Calculated properties

compound  case  theory  remark  result
β-Si3N4(10-10) functionalized with NH2 at 4.5/nm² and NH at 4.5/nm²  band of the Si-N stretch of NH2 bonded to Hf and Si (mixed with the wag of NH2 bonded to Si; 2 modes per cell) at the reacting site after the step N-H* + Hf(NMe2)4 → N-Hf(NMe2)3* + HNMe2, 1.3 nm² cell  PBEsol  not checked against measurements; the product may have lower forms  integrated IR absorption intensity per cell, polarised along the surface normal 42 km/mol
p(2×2)-O on Ru(0001) at a quarter monolayer in hcp hollows  band of the antisymmetric deformation of CH3 bonded to Pt (mixed with the bend of CH bonded to two C and Pt; 6 modes per cell) at the reacting site after the step Pt(MeCp)Me3 → C9H15Pt* + H* (Pt(MeCp)Me3 dissociates at a C-H bond of the ring's methyl), 1.0 nm² cell  PBEsol  not checked against measurements; the product may have lower forms  integrated IR absorption intensity per cell, polarised along the surface normal 5.0 km/mol
bare (111)-oriented Rh  band of the bend of CH bonded to two C and Ru (mixed with the C-C stretch of CH bonded to two C and Ru; the 4th highest in wavenumber of 6 such; 2 modes per cell) at the reacting site after the step RuCp2 → Ru(C5H5)* + C5H5*, 1.0 nm² cell  rev-vdW-DF2  not checked against measurements; the product may have lower forms  integrated IR absorption intensity per cell, polarised along the surface normal 0.0 km/mol
amorphous InGaZnO4 with 6.9 OH per nm²  band of the Ga-O stretch of OH bonded to Ga (one mode per cell) at the reacting site after the step O-Si(SiCl3)Cl2* + H2O → O-Si(SiCl3)Cl(OH)* + HCl (earlier: Si2Cl6 binds at O-H and loses Cl as HCl; SiCl3 = trichlorosilyl), 1.2 nm² cell  rev-vdW-DF2  not checked against measurements; one small patch, and a learned potential made the glass; the product may have lower forms  integrated IR absorption intensity per cell, polarised along the surface normal 11 km/mol
dimerized Ge(100) slab (2×1 reconstruction, one terminal H per dimer atom)  band of the antisymmetric N-C stretch of CH3 bonded to N (3 modes per cell) at the reacting site after the step Ge-H* + Hf(NMe2)4 → Ge-Hf(NMe2)3* + HNMe2, 1.3 nm² cell  PBEsol  not checked against measurements; the product may have lower forms  integrated IR absorption intensity per cell, polarised along the surface normal 12 km/mol
OH-terminated α-cristobalite SiO2(101) with 4.9 single Si-OH groups per nm²  band of the Si-O stretch of O bonded to Mo and Si (one mode per cell) at the reacting site after the step O-MoOCl3* + H2O → O-MoOCl2(OH)* + HCl (earlier: MoOCl4 binds at O-H and loses Cl as HCl), 1.6 nm² cell  rev-vdW-DF2  not checked against measurements; the product may have lower forms  integrated IR absorption intensity per cell, polarised along the surface normal 100 km/mol
dimerized Si(100) slab (2×1 reconstruction, one terminal H per dimer atom)  band of the skeletal bend at C bonded to three C and N (mixed with the motion of the slab's own bonds; the lower in wavenumber of 2 such; 3 modes per cell) at the reacting site after the step Si-H* + Mo(NtBu)2(NMe2)2 → Si-Mo(NtBu)2(NMe2)* + HNMe2, 1.2 nm² cell  rev-vdW-DF2  not checked against measurements; the product may have lower forms  integrated IR absorption intensity per cell, polarised along the surface normal 0.2 km/mol
OH-terminated α-Al2O3(0001) with 15.3 bridging OH nm⁻²  band of the antisymmetric deformation of SiH3 bonded to O (mixed with the O-Si stretch of SiH3 bonded to O; 2 modes per cell) at the reacting site after the step O-H* + SiH3(NSi2H6) → O-SiH3* + disilazane, 1.4 nm² cell  PBEsol  not checked against measurements; the product may have lower forms; rough, from few k-points  integrated IR absorption intensity per cell, summed over both in-plane polarisations 150 km/mol
(001) facet of monoclinic ZrO2 hydroxylated to 7.5 bridging OH sites per nm²  band of the Zr-O stretch of O bonded to Mo and Zr (one mode per cell) at the reacting site after the step O-H* + MoO2Cl2 → O-MoO2Cl* + HCl, 1.1 nm² cell  r²SCAN+rVV10  not checked against measurements; the product may have lower forms; less sure, as it couples to atoms that were held  integrated IR absorption intensity per cell, polarised along the surface normal 2.4 km/mol
saturated GaN(10-10) with one Ga–NH2 bond per topmost Ga and one N–H bond per topmost N  band of the rock of NH2 bonded to Ga (the lower in wavenumber of 2 such; one mode per cell) at the reacting site after the step N-H* + HfCl4 → N-HfCl3* + HCl, 1.0 nm² cell  r²SCAN+rVV10  not checked against measurements; the product may have lower forms  integrated IR absorption intensity per cell, polarised along the surface normal 3.0 km/mol
(111)-oriented bixbyite In2O3 with a hydroxylated surface (bridging OH: 3.4 nm⁻²)  band of the antisymmetric Si-C stretch of CH3 bonded to Si (mixed with the rock of CH3 bonded to Si; one mode per cell) at the reacting site after the step O-H* + SiMe3(NMe2) → O-SiMe3* + HNMe2, 1.8 nm² cell  r²SCAN+rVV10  not checked against measurements; noisy force constants; the product may have lower forms  integrated IR absorption intensity per cell, polarised along the surface normal 0.0 km/mol
Si0.5Ge0.5(100)-(2×1), with one H on each dimer atom  band of the antisymmetric deformation of CH3 bonded to N (the lower in wavenumber of 2 such; 2 modes per cell) at the reacting site after the step Si-H* + Hf(NEtMe)4 → Si-Hf(NEtMe)3* + HNEtMe, 1.2 nm² cell  PBEsol  not checked against measurements; one random arrangement of the alloy; the product may have lower forms; rough, from few k-points  integrated IR absorption intensity per cell, summed over both in-plane polarisations 28 km/mol
bare (110)-oriented Mo  band of the symmetric stretch of H bonded to Mo and Si (mixed with the antisymmetric stretch of H bonded to Mo and Si; one mode per cell) at the reacting site after the step SiH2Cl* → SiH2* + Cl* (earlier: SiH2Cl2 dissociates at its bond to Cl), 1.1 nm² cell  PBEsol  not checked against measurements; the product may have lower forms  integrated IR absorption intensity per cell, polarised along the surface normal 6.4 km/mol
bare (111)-oriented Al  band of the symmetric Al-N stretch of N bonded to two Al and two C (mixed with the motion of the slab's own bonds; one mode per cell) at the reacting site after the step SiMe3* → SiMe2* + Me* (earlier: SiMe3(NMe2) dissociates at its bond to NMe2), 1.1 nm² cell  r²SCAN+rVV10  not checked against measurements; the product may have lower forms  integrated IR absorption intensity per cell, polarised along the surface normal 2.0 km/mol
bare (0001)-oriented Co  band of the symmetric C-H stretch of CH3 bonded to C (one mode per cell) at the reacting site after the step EtSH → SEt* + H* (EtSH dissociates at a bond to H), 0.8 nm² cell  PBEsol  not checked against measurements; the product may have lower forms  integrated IR absorption intensity per cell, polarised along the surface normal 4.2 km/mol
bare (111)-oriented Ir  band of the antisymmetric C-H stretch of CH3 bonded to N (2 modes per cell) at the reacting site before the step NMe2* + H* → HNMe2 (earlier: HNMe2 dissociates at a bond to H), 1.0 nm² cell  rev-vdW-DF2  not checked against measurements  integrated IR absorption intensity per cell, polarised along the surface normal 0.0 km/mol
hydroxylated monoclinic HfO2(001), with 7.6 bridging OH per nm²  band of the O-H stretch of hydrogen-bonded OH bonded to two Hf (4 modes per cell), 1.1 nm² cell  PBEsol  not checked against measurements  integrated IR absorption intensity per cell, polarised along the surface normal 9.7 km/mol
bare (111)-oriented Cu  band of the bend of CH bonded to two C and Ru (mixed with the C-C stretch of CH bonded to two C and Ru; the 4th highest in wavenumber of 6 such; 2 modes per cell) at the reacting site after the step RuCp2 → Ru(C5H5)* + C5H5*, 0.9 nm² cell  rev-vdW-DF2  not checked against measurements; the product may have lower forms  integrated IR absorption intensity per cell, polarised along the surface normal 0.5 km/mol
bare MgO(100)  band of the antisymmetric C-H stretch of CH3 bonded to Si (4 modes per cell) at the reacting site after the step SiMe3(NMe2) → SiMe3* + NMe2*, 1.4 nm² cell  rev-vdW-DF2  not checked against measurements; the product may have lower forms  integrated IR absorption intensity per cell, polarised along the surface normal 6.3 km/mol